RhCl(PF3)2 on O-precovered Rh(111) (10.2 O/nm²), 1.57 nm² cell by RPBE//rev-vdW-DF2 (remark: the same calculation in rev-vdW-DF2 missed its lab check on clean surfaces) → ΔE_ads (negative for stable adsorption) -0.12 eV
N2O on O-precovered Mo(110) (10.7 O/nm²), 1.12 nm² cell by r2SCAN+rVV10//rev-vdW-DF2 (remark: the same calculation in rev-vdW-DF2 missed its lab check on clean surfaces; the layer rearranges into a higher form than its reference, and a lower one may exist; an adsorbed state may be short-lived; it may split as it lands; the layer has a lower arrangement that the search missed) → ΔE_ads (negative for stable adsorption) -1.93 eV
NH3 adsorbed on Ir(211) precovered with 1.6 acac per nm², 1.82 nm² cell, acac: acetylacetonate by optB88-vdW//rev-vdW-DF2 (remark: the same calculation in rev-vdW-DF2 missed its lab check on clean surfaces; the layer rearranges into a lower form than its reference; the search may have missed a lower arrangement of the layer) → ΔE_ads (negative for stable adsorption) -1.45 eV
Si(OEt)4 adsorbed on bare Al(111), coverage 0.91 per nm², intact by vdW-DF2 (remark: the same calculation in r2SCAN+rVV10 missed its lab check) → binding energy to the surface (negative if bound) -0.75 eV
NH3 adsorbed on Ru(0001) precovered with 1.9 Me-amd per nm², 1.59 nm² cell, Me-amd: N,N'-dimethylacetamidinate by r2SCAN+rVV10//rev-vdW-DF2 (remark: the same calculation in rev-vdW-DF2 missed its lab check on clean surfaces) → ΔE_ads (negative for stable adsorption) -1.03 eV
GaMe3 adsorbed on bare amorphous Al2O3, coverage 0.90 per nm², intact by RPBE-D3//r2SCAN+rVV10 (remark: not checked against measurements; partly dissociated, with a bond stretched by over 18%; one small patch, and a learned potential made the glass; at best metastable, as a reacted form is lower in r2SCAN+rVV10) → binding energy to the surface (negative if bound) -1.59 eV
hydroxylated monoclinic ZrO2(001) (7.5 bridging OH per nm²) with adsorbed NH2, coverage 0.93 per nm², intact by rev-vdW-DF2//r2SCAN+rVV10 (remark: not checked against measurements) → binding energy to the surface (negative if bound) -1.01 eV
SiH2(NMe2)2 adsorbed on Si(111), with one H on each top Si atom, coverage 0.87 per nm², intact by r2SCAN+rVV10 (remark: not checked against measurements) → binding energy to the surface (negative if bound) -0.39 eV
CHF3 adsorption on OH- and H-covered Ge(100)-2×1, one OH and one H per dimer, all OH on the same side of the row, coverage 0.78 per nm², intact by HSE06-D3//r2SCAN+rVV10 (remark: not checked against measurements) → binding energy to the surface (negative if bound) -0.30 eV
acetic acid adsorbed on α-quartz SiO2(10-10) with 7.6 vicinal silanols per nm², coverage 0.76 per nm², intact by HSE06-D3//r2SCAN+rVV10 (remark: the same calculation in r2SCAN+rVV10 missed its lab check) → binding energy to the surface (negative if bound) -0.79 eV
RuCp2 adsorbed on fluorinated anatase TiO2(001), with 4.7 terminal F per nm², coverage 0.78 per nm², intact by HSE06-D3//r2SCAN+rVV10 (remark: not checked against measurements; the real surface's reconstruction is left out) → binding energy to the surface (negative if bound) -0.71 eV
Al(C2H5)3 adsorbed on Al/Ni-terminated NiAl(110) precovered with 2.4 dmap per nm², 1.64 nm² cell, dmap: 1-dimethylamino-2-propoxide by RPBE//rev-vdW-DF2 (remark: the same calculation in rev-vdW-DF2 missed its lab check on clean surfaces; it may split as it lands; the layer has a lower arrangement that the search missed) → ΔE_ads (negative for stable adsorption) 0.37 eV
OH adsorbed on a β-Si3N4(10-10) surface terminated with 4.5 NH2 nm⁻² and 4.5 NH nm⁻², coverage 0.76 per nm², intact by r2SCAN+rVV10 (remark: not checked against measurements; at best metastable, as a reacted form is lower in r2SCAN+rVV10; a bond of the surface opens) → binding energy to the surface (negative if bound) -1.22 eV
EtSH adsorbed on bare 4H-SiC(11-20), coverage 0.93 per nm², intact by HSE06-D3//r2SCAN+rVV10 (remark: the same calculation in r2SCAN+rVV10 missed its lab check; at best metastable, as a reacted form is lower in r2SCAN+rVV10) → binding energy to the surface (negative if bound) -1.70 eV
CoCp(CO)2 adsorbed on bare NiSi(010), in the setting Pnma, whose b is the shortest axis, coverage 0.89 per nm², intact by r2SCAN+rVV10 (remark: not checked against measurements; partly dissociated, with a bond stretched by over 18%; the thin slab distorts; the surface is metastable, as it has a lower form) → binding energy to the surface (negative if bound) -3.53 eV
Ru(acac)2(CO)2 adsorbed on Al-terminated RuAl(100) precovered with 22.3 Ru per nm², 1.61 nm² cell, acac: acetylacetonate by rev-vdW-DF2 (remark: this method missed its lab check on clean surfaces; the program warned about an electronic state; the search may have missed a lower arrangement of the layer) → ΔE_ads (negative for stable adsorption) -5.18 eV
SiBrI3 adsorbed on Si-terminated C49-TiSi2(021) (axes a < c < b) by rev-vdW-DF2 (remark: this method missed its lab check; some starts fell apart, so it may be short-lived) → ΔE_ads (negative for stable adsorption) -0.62 eV, formation energy (gas-phase reference states: HBr, SiH4, HI, H2) -3.36 eV
CH3 adsorbed on Al/Rh-terminated RhAl(110) precovered with 5.9 Cl per nm², 1.01 nm² cell by r2SCAN+rVV10//rev-vdW-DF2 (remark: the same calculation in rev-vdW-DF2 missed its lab check on clean surfaces) → ΔE_ads (negative for stable adsorption) -1.39 eV, ΔΔE_ads vs. clean surface (positive = weaker binding) 0.51 eV
atom of iodine bound to the silicon-terminated (111) face of CoSi2 already covered with 3.6 CO units per square nanometer, 1.12 nm² cell by r2SCAN+rVV10//rev-vdW-DF2 (remark: the same calculation in rev-vdW-DF2 missed its lab check on clean surfaces) → ΔE_ads (negative for stable adsorption) -2.43 eV, ΔΔE_ads vs. clean surface (positive = weaker binding) 0.20 eV
Hf(NMe2)4 adsorbed on AlN(10-10), with one NH2 on each top Al and one H on each top N, coverage 1.08 per nm², intact by HSE06-D3//r2SCAN+rVV10 (remark: not checked against measurements) → binding energy to the surface (negative if bound) -1.14 eV